Task: estimate the r2SCAN meta-GGA result for Ca2Cu7Al3 (P2/m).
Answer: a-axis length 5.183 angstrom, cell parameter along the b axis 4.074 angstrom and c-axis lattice parameter 8.929 angstrom

Task: estimate the DFT (PBEsol) result for a two-dimensional (2D) nanosheet of AgBSe2.
Answer: ionisation energy 5.5 eV

Task: estimate the N12 result for Rb3KCu2P2 (Pm).
Answer: calculated widest DOS gap near the Fermi level E_F 1.192 eV and calculated energy gap between occupied and unoccupied states 1.192 eV

Task: estimate the HSE06 hybrid DFT result for SrPdP(100) surface (I41md) (10.5 Å thick layer).
Answer: DOS near E_F (about ±0.2 eV) 0.409 states/eV per atom

Q: What does MACE-MPA-0 (machine-learned potential) give for the (0001) surface of Ta2W5 (R-3m) (19.3 Å film)?
A: The surface energy γ is 3.7 J/m².

Task: estimate the r2SCAN meta-GGA result for SrAg2Al2(110) surface (P4/nmm) (8.8 Å thick layer).
Answer: electron work function 3.7 eV

Task: estimate the r2SCAN meta-GGA result for Mg2MnCoNi4N2 (I4/mmm) (remark: not the ground state).
Answer: V/N 11 Å³/atom

Task: estimate the DFT (PBEsol) result for ScCoPtGa (F-43m).
Answer: lowest Γ-point phonon frequency excluding acoustic modes (imaginary reported as negative) 145.8 cm⁻¹

Task: estimate the r²SCAN+rVV10 result for a Hf atom occupying a Cu lattice site in CuPN2 (I-42d) (on 1 of 10 sublattice sites).
Answer: substitution energy E_sub 3.0 eV

Task: estimate the r²SCAN+rVV10 result for a sheet of Cu2MoSe4 (I-42m) (2 layers).
Answer: ionisation energy 5.5 eV

Q: What does r²SCAN+D3(BJ) give for MgCu3O4 (Pm-3m)?
A: The DOS near E_F (about ±0.4 eV) is 0.529 states/eV per atom.

Task: estimate the MS-PBEl result for a neutral Te-on-Ti antisite in half-Heusler TiFeTe (48 atoms per supercell).
Answer: calculated widest DOS gap near the Fermi level E_F 0.711 eV and calculated energy gap between occupied and unoccupied states 0.711 eV